Calculated properties

PBEsol on HSE06 geometries predicts that Cu on La's site in hexagonal La2O3 (space group P-3m1) (charge -1, spin 1/2, about Cs symmetry, nucleus: Cu with 4 O at 1.93 to 2.12 Å and 2 La at 3.20 Å, part of the defect and with the most spin) (remark: not checked against measurements) has a CQ(⁶³Cu) of 15.1 MHz.